Compound & Case & Method & Remark & Result \\
\hline
[La(OH)4(H2O)]- in aqueous media & distorted trigonal bipyramidal, singlet & B3LYP-D4/C-PCM with no outer waters & - & maximum harmonic vibrational wavenumber 3844 cm⁻¹ \\
SiO2 in non-crystalline form & reaction Si-O + HCl → Si-Cl + H-O of one molecule with one Si-O bond, single site chosen for a low-energy product: bond length 1.63 Å, Si under attack with 4 O neighbors, departing O with 2 Si neighbors and a bond angle of 143° & r2SCAN+rVV10 & this method missed its lab check on reaction energies; a learned potential made the glass & reaction Gibbs energy at 25 °C and 1 bar partial pressure of each gas 0.16 eV; reaction Gibbs energy at 400 °C and 1 bar partial pressure of each gas 0.72 eV; reaction Gibbs energy at 900 °C and 1 bar partial pressure of each gas 1.43 eV \\
fivefold-coordinated site on the α-AlF3 (01-12) surface & ligand transfer F* + GeCl4 → Cl* + GeFCl3, which hands Cl to a top Al atom (originally bonded to 5 F), surface unit cell of 1.92 nm² & r2SCAN+rVV10 & - & ZPE correction to E_a (from the adsorbed state) 0.00 eV; zero-point contribution to the energy of the transition state above the separated reactants 0.02 eV; ΔZPE of adsorption before reaction 0.02 eV \\
reaction star-C4* → CCC* + C* on Al/Ni-terminated NiAl(110) & star-C4: three bare carbon atoms around a fourth & harmonic transition-state theory on rev-vdW-DF2 & this method missed its lab check on barriers & log₁₀ of the forward rate constant k_f (s⁻¹) at 200 °C 5.6; log₁₀ of the forward rate constant k_f (s⁻¹) at 300 °C 7.0; log₁₀ of the forward rate constant k_f (s⁻¹) at 400 °C 7.9; log10 of the reverse reaction rate per site in s⁻¹ at unit coverages and 300 °C -4.1 \\